Simulation summary

cubic wolfram in #229, Nb_W at a ⟨100⟩-type edge dislocation, Burgers vector ⟨100⟩, line along ⟨011⟩, glide plane (011), one defect per 8.9 Å of line / GGA-PBEsol / nearest-neighbor distance of Nb in the bulk: 2.74 angstrom / q_Löwdin(Nb), bulk: 0.08 e